Crystal & Symmetry & Case & Functional & Result \\
\hline
monoclinic As₂La₆Sb₃Te & C2/m & neutral As vacancy defect, pure-element reservoirs, 36-atom supercell & r2SCAN & formation enthalpy 4.30 eV \\
triclinic Cs₄SSe₂Te₃ & P1 & - & HSE06 & crystallographic density Dx 4.107 g/cc; mean nearest-neighbour (NN) spacing 2.931 Å; unit-cell edge length a 7.468 Å; unit-cell parameter b 7.432 Å; cell parameter along the c axis 8.630 Å; average distance between each S atom and its closest neighbour 2.212 Å \\